Computed values

At the r²SCAN level, Ca2Co2AgAuGe4 [C222] (remark: not the ground state; doubtful) shows a formation energy from the elements of -0.3 eV atom⁻¹.
Experimentally, GaN (F-43m) has a density of 6.095 g/cm³ (zincblende) and a = 4.52 Å (β). At the r²SCAN level, zinc-blende GaN shows a ρ_calc of 6.077 g/cc, a mean nearest-neighbour distance of 1.951 angstrom, a lattice parameter along the a axis of 4.506 angstrom and a shortest Ga–X distance (X any atom) of 1.951 angstrom.
According to HISS, ZrTaSi₂ [P2₁/m, No. 11] has a calculated band gap of 0.0 eV.
According to TPSS, hexagonal HfB₂ (ε = +3% along [112̄0], all other strain components zero) has an electronic density of states near the Fermi level (within about 0.2 eV) of 0.098 states/eV per atom, an elastic strain energy of 15.90 meV atom⁻¹ and an axial stress under uniaxial loading (tensile positive) of 16.88 GPa.
At the LDA level, chalcopyrite BeGeP₂ shows a formation energy from the elements of -0.3 eV atom⁻¹.
According to HSE, GaAlB₂P₄ [Amm2, No. 38] has a calculated minimum direct energy gap of 1.424 eV.
At the r2SCAN+SOC level, Na3In3SeS5 [P31m] (at 0.5 GPa) shows a calculated minimum direct energy gap of 2.467 eV.
At the MACE-MPA-0 (machine-learned potential) level, TiNiSi [P4/nmm] (remark: without LO-TO splitting) shows a highest Γ-point phonon frequency of 375 cm^-1.